DFT results

trigonal Zn2Co2O2TeSe [P3m1], (2,2) superlattice by DFT-PBEsol (remark: doubtful: the average over energy may be far from the value at the Fermi level itself, and can even change the other way) → density of states N(E) averaged over approximately E_F ± 0.4 eV 0.688 states/eV per atom